crystal  symmetry  case  method  result
Ag₂Li  Fd-3m, no. 227  -  HSE06 hybrid DFT  E_form -0.07 eV/atom
Sc2SbAs  R-3m  -  GGA-PBEsol  Debye temperature (elastic) 339.2 K
Rh₃RuZr₂Hf₂  Pm, no. 6  20% unlike-species pairs, Amm2 ordering  GGA-PBEsol  DOS within ~0.4 eV of EF 0.493 states/eV per atom; energy difference ΔE with respect to the Amm2 arrangement having 40% dissimilar-atom pairs 24.73 meV atom⁻¹
TaTiO₄  I-4m2, no. 119  -  GGA-PBEsol  E_form -2.94 eV/atom
ZnCu₂MgO₄  Pmm2, no. 25  33% unlike-species pairs, Pmm2 ordering  r2SCAN meta-GGA  length of lattice vector a 3.676 Å; lattice parameter b 4.067 Å; lattice constant c 5.833 Å; mass density 5.346 g/cc; mean distance to the closest neighbouring atom 2.012 Å
Sn2VMo2Se10  P-3m1  on the lattice of Sn2VMo2S10  TM  DOS within ~0.4 eV of EF 0.461 states/eV per atom; spin polarization near the Fermi level 25.97 %; largest atomic spin magnetic moment 1.319 μB
Mg₂GeO₄ (magnesium orthogermanate)  I-42d, no. 122  -  GGA-PBEsol  E_form -2.35 eV/atom
Al₂In₃P₅  C2/m, no. 12  -  r2SCAN meta-GGA  length of lattice vector a 12.54 Å; lattice parameter b 3.744 Å; lattice constant c 9.279 Å; mass density 4.869 g/cc; mean distance to the closest neighbouring atom 2.591 Å; angle between the a and c axes of the conventional cell 119.9 degrees